Calculated properties

Zr3Rh2Si4 (space group C2/m) by r2SCAN -> real relative permittivity (n² − k²) at 633 nm 0.44, dielectric loss factor ε″ at 633 nm wavelength 22
ordered LaPt2Sb1.5As0.5 (space group P-4m2) by r2SCAN -> V/N 22 Å3/atom
CsCd2MnBr8 (space group P-1) by r2SCAN+U+rVV10 -> ΔHf -1.1 eV atom⁻¹
Mg8IrIn2 (space group Immm) by r2SCAN -> N(EF) including spin-orbit coupling 0.30 per eV per atom